{"compound": "free-standing (110) slab of monoclinic (P21/c) Hf0.5Zr0.5O2 with 5 cation layers", "system": "Hf and Zr in alternate planes, bare", "method": "r2SCAN+rVV10", "remark": "not checked against measurements", "surface energy per unit area (mean of both faces) [J m⁻²]": 2.00, "relative energy ΔE referenced to monoclinic P21/c bulk [meV per cation]": 952.3, "polymorph energy of the bulk from which the slab was cut, measured from the monoclinic (P21/c) bulk [meV per cation]": 0.4, "unsigned vacuum potential jump ΔV_vac between opposite faces [eV]": 0.09}
{"compound": "free-standing ZrO2 slab (parent phase: non-polar orthorhombic Pbcn, orientation: (110), cation layers: 4)", "system": "indexed on a 5.0 × 5.6 × 5.2 Å cell, bare", "method": "one-shot HSE06 on r2SCAN+rVV10 orbitals and geometries", "remark": "not checked against measurements; the Pbcn crystal isn't quite a minimum; it may have no barrier to the lower form; only metastable", "surface energy per unit area (mean of both faces) [J m⁻²]": 1.44, "relative energy ΔE referenced to monoclinic P21/c bulk [meV per cation]": 547.1}
{"compound": "free-standing (101) slab of monoclinic (P21/c) HfO2 with 5 cation layers", "system": "bare", "method": "HSE06 on r2SCAN+rVV10 geometries", "remark": "not checked against measurements", "surface energy per unit area (mean of both faces) [J m⁻²]": 1.66, "relative energy ΔE referenced to monoclinic P21/c bulk [meV per cation]": 847.9, "unsigned vacuum potential jump ΔV_vac between opposite faces [eV]": 0.76}
{"compound": "Rh2Si(1 0 2) surface", "space_group": "Pnma", "system": "outer planes as cut: Si/Si/Si/Rh at depths of 0.0/0.1/0.2/0.4 Å, axes: 5.5 × 3.9 × 7.4 Å", "method": "r2SCAN+rVV10//rev-vdW-DF2", "remark": "not checked against measurements", "surface energy per unit area (at mid-range chemical potentials) [J m⁻²]": 2.59}